Calculated properties

At the a constant relaxation time in r²SCAN level, K2CdSn (Cmcm) (temperature: 300) shows a thermopower of the undoped material at 300 K of -122 uV/K.

According to a constant relaxation time in r²SCAN with spin-orbit coupling, Li4CeSi2 (R-3m) (temperature: 300) has a thermopower of the undoped material at 300 K of 413 uV/K.

According to a constant relaxation time in PBEsol with spin-orbit coupling, ordered LaAs0.25P0.75 (Pm-3m) (temperature: 300) has a thermopower of the undoped material at 300 K of -28 uV/K.